First-principles data

HSE06 on r2SCAN geometries gives a Ga atom (bonded to 5 O; to 4 O without the defect; 2.48 Å from the defect) at interstitial H (charge -1; as a hydroxyl; nearest metals Ga at 2.4 Å, Ga at 2.5 Å, In at 2.6 Å, Ga at 3.0 Å and Ga at 3.1 Å) in amorphous In-Ga-O with In:Ga = 1:5 (remark: such values missed their lab check; a learned potential made the glass; metals trap two of the electrons, and in HSE06 such forms are almost never as stable as charge +1) a quadrupole coupling C_Q of ⁷¹Ga of -16.7 MHz.
r2SCAN with semicore states predicts that a Ga atom (bonded to 4 O at 1.78 to 1.90 Å) in amorphous Ga-Zn-O with Ga:Zn = 5:1 (non-defective cell, melt-quench realization 5) (remark: such values missed their lab check; a learned potential made the glass) has a quadrupole coupling C_Q of ⁷¹Ga of -17.4 MHz.